According to LDA, SrPdIn4 [No. 63] has an energy of formation of -0.5 eV per atom. At the LDA level, the (10-10) surface of BaSr [P-3m1] (3.7 Å film) shows a work function of 2.5 eV. According to r²SCAN, Au2Al [Cmc21] has a volume of 17 Å³ per atom. According to LDA, FeCoSn2 [No. 123] has a density of states within about 0.4 eV of the Fermi level of 0.889 states/eV per atom, a spin polarisation near the Fermi level of -7.00 % and a largest spin moment on one atom of 1.141 μB. At the PBEsol level, the (100) surface plane of Au2Ag [No. 62] (d_slab = 11.6 Å) shows a computed band gap of 0.0 eV. At the PBEsol+SOC level, the (100) surface of FePt2Ni [I-4m2] (3.7 Å film) shows a net moment of 1.1 μB per atom. At the r2SCAN+SOC level, the (100) surface plane of Nb6VPd [No. 139] (d_slab = 4.6 Å) (remark: doubtful: it includes the strain energy of another functional's geometry) shows a surface energy of 2.2 J/m². At the SCAN+rVV10 level, a (111) film of Mg3Ga (about 12 Å thick, with Al for the outermost Ga) (remark: doubtful) shows a density of states within about 0.2 eV of the Fermi level of 0.365 states/eV per atom. At the PBEsol level, Nb7Ru [No. 139] shows a computed band gap of 0.0 eV. According to PBEsol, the (010) surface of CoPS [P21/c] (10.7 Å film) has an ionization potential of 5.0 eV. According to r2SCAN+SOC, TaPd2Zn [P4/mmm] has a density of states within about 0.2 eV of the Fermi level of 0.462 states/eV per atom and a mean Fermi velocity of 5.455 10⁵ m/s. At the HSE06 level, a neutral Nb vacancy in TiNbZnSn [Pmmm] (32-atom cell, from the pure elements) (remark: doubtful: it includes the strain energy of another functional's geometry) shows a defect formation energy of 1.0 eV. At the r2SCAN+SOC level, Sc6GeS5 [C2/m] shows a density of states within about 0.4 eV of the Fermi level of 0.442 states/eV per atom. According to r²SCAN, the (11-20) surface plane of KIrS2 [No. 160] (d_slab = 16.6 Å) has a surface energy of 0.9 J/m². At the r2SCAN+rVV10 level, Hf on the Sn site in ZrSnS2Se2 [No. 164] (substitution level 1/4) (remark: doubtful: it includes the strain energy of another functional's geometry) shows a substitution energy of -3.3 eV. According to PET-OMat-S (machine-learned potential), Pd8InAl2 [No. 12] has an energy of formation of -0.6 eV per atom.